First-principles data

Within HSE06, a neutral Pb vacancy (site 2 of 4) in Pb4Cd3S5Te2 in P1 (28-atom cell) is found to have a calculated largest energy gap near the Fermi level of 1.335 eV and a calculated HOMO-LUMO gap of 0.000 eV.